R-type 2L-MoSe$_2$ in a sliding-induced stacking transition from AbA BcB to AbA CaC, biaxial strain ε = -4%, site order: bottom to top, uppercase = anion by optB86b-vdW (remark: not checked against measurements; sensitive to the choice of valence shells) → shear domain wall energy (Frenkel-Kontorova model) 0.962 eV/nm, Frenkel-Kontorova tensile soliton energy 1.522 eV/nm, Frenkel–Kontorova width of a tensile-type domain wall 7.23 nm
antiparallel bilayer SnS$_2$ sliding from AbC AcB to AbC BaC stacking, site order: bottom to top, uppercase = anion by rev-vdW-DF2 (remark: not checked against measurements; sensitive to the choice of valence shells) → shear domain wall energy (Frenkel-Kontorova model) 0.758 eV/nm, Frenkel-Kontorova tensile soliton energy 1.227 eV/nm, Frenkel–Kontorova width of a tensile-type domain wall 5.56 nm
antiparallel bilayer PtSe$_2$ sliding from AbC AcB to AbC BaC stacking, P = 1 GPa along the layer normal, ABC notation starting at the bottom, uppercase for anion sites by LDA (remark: not checked against measurements) → shear domain wall energy (Frenkel-Kontorova model) 1.168 eV/nm, Frenkel-Kontorova tensile soliton energy 1.942 eV/nm, Frenkel–Kontorova width of a tensile-type domain wall 3.63 nm
R-type 2L-WS$_2$ in a sliding-induced stacking transition from AbA BcB to AbA CaC, site order: bottom to top, uppercase = anion by r2SCAN+rVV10 (remark: not checked against measurements) → shear domain wall energy (Frenkel-Kontorova model) 0.956 eV/nm, Frenkel-Kontorova tensile soliton energy 1.533 eV/nm, Frenkel–Kontorova width of a tensile-type domain wall 7.26 nm